(0001) rhombohedral Fe$_3$Ni$_2$ surface [R$\bar{3}$m, #166], film thickness 8.2 Å | LDA | computed E$_{gap}$: 0.00 eV
orthorhombic ordered Cs$_{0.5}$K$_{1.5}$PdCl$_4$ [Fmmm, #69] | PBEsol | ρ: 2.903 g/cc | mean nearest-neighbour (NN) spacing: 2.568 angstrom | a: 8.497 angstrom | lattice parameter b: 13.94 angstrom | unit-cell parameter c: 14.43 angstrom | average distance between Cs and its 8 nearest neighbours: 3.418 angstrom